Calculated properties

We ran DD-r2SCAN on a defect pair of an O vacancy and C on the O site in monoclinic Ga2O3 (at O sites with 4 Ga neighbors (average 2.01 Å) and 3 Ga neighbors (average 1.87 Å), spin moment 0 μB in the +2 charge state and 1 μB in the +1 charge state, with the +1 charge state in a metastable structure) (remark: one charge is never the lowest (negative U); such values missed their lab check) and found that its Franck-Condon photoionization energy for electron release from charge +1 is 3.74 eV. When C on the O site in cassiterite (SnO2) (spin state with total moment 0 μB for defect charge +6 and 1 μB for defect charge +5) is calculated with DD-r2SCAN (remark: it has rearranged away from the named sites; the same atoms are lower as another defect; one charge is never the lowest (negative U); an unsure charge correction; such values missed their lab check), the Franck-Condon photoionization energy for electron release from charge +5 is 3.08 eV and the vertical emission energy for radiative capture of a hole by the defect in charge state +5 is 0.91 eV. We ran HISS on Os on the In site in bixbyite In2O3 (In site with 6 O ligands, mean bond length 2.18 Å, net spin moment 2 μB when the charge is +3 and 3 μB when it is +2, metastable geometry at charge +3) (remark: the host also self-traps holes; such values missed their lab check) and found that its vertical excitation energy from the VBM to the defect level, initial charge state +3 is 1.51 eV. When F on O's site next to In on Hf's site in monoclinic HfO2 (P21/c) (on the O site with 3 Hf neighbours at a mean 2.08 Å, net spin 1 μB at charge +1 and 0 μB at charge 0) is calculated with HISS (remark: the host also self-traps holes; such values missed their lab check), the vertical excitation energy from the VBM to the defect level, initial charge state +1 is 2.30 eV. We ran HSE06 on a defect pair of interstitial H and Cl on the C site in 4H-SiC (at a hexagonal (h) C lattice site, total spin moment 0 μB in the 0 charge state and 1 μB in the -1 charge state) (remark: a lower electronic state was found; depends on the cell's size; such energies were too low in their lab check) and found that its Franck-Condon photoionization energy for electron release from charge -1 is 0.74 eV and its vertical emission energy for radiative capture of a hole by the defect in charge state -1 is 2.40 eV. We ran HSE06 on a native Al interstitial in α-Al2O3 (R-3c, No. 167) (net magnetization 0 μB (q = +1), 1 μB (q = 0), metastable geometry for q = +1) (remark: a lower electronic state was found; such energies were too low in their lab check) and found that its Franck-Condon photoionization energy for electron release from charge 0 is 3.39 eV and its vertical emission energy for radiative capture of a hole by the defect in charge state 0 is 4.73 eV. When W on Hf's site next to interstitial H in HfZrO4 (Pc) (net spin 2 μB at charge -1 and 1 μB at charge -2, in a metastable form at charge -2) is calculated with HSE06 (remark: such energies were too low in their lab check), the Franck-Condon photoionization energy for electron release from charge -2 is 2.12 eV. When Y on the Ca site in CaF2 (Fm-3m, No. 225) (spin state with total moment 0 μB for defect charge +1 and 1 μB for defect charge 0) is calculated with r²SCAN (remark: one charge is never the lowest (negative U); such energies were too low in their lab check), the Franck-Condon photoionization energy for electron release from charge 0 is 2.06 eV and the vertical emission energy for radiative capture of a hole by the defect in charge state 0 is 5.97 eV. When a defect pair of a Si vacancy and P on the Si site in zinc blende Si0.5Ge0.5 (F-43m, No. 216) (ordered compound, not a random alloy, M_tot(q = -2) = 1 μB, M_tot(q = -3) = 0 μB) is calculated with HISS (remark: the same atoms are lower as another defect; such values missed their lab check), the Franck-Condon photoionization energy for electron release from charge -3 is 0.19 eV and the vertical emission energy for radiative capture of a hole by the defect in charge state -3 is 1.16 eV. When Tc on the Ti site in rutile (TiO2) (spin state with total moment 0 μB for defect charge +3 and 1 μB for defect charge +2) is calculated with r²SCAN (remark: depends on the cell's size; the host also self-traps holes; such energies were too low in their lab check), the vertical excitation energy from the VBM to the defect level, initial charge state +3 is 1.44 eV. When Ga on Zr's site in monoclinic ZrO2 (P21/c) (net spin 3 μB at charge +2 and 2 μB at charge +1) is calculated with r²SCAN (remark: the same atoms are lower as another defect; one charge would lose its carrier to a band; the host also self-traps holes; such energies were too low in their lab check), the vertical excitation energy from the VBM to the defect level, initial charge state +2 is 0.42 eV.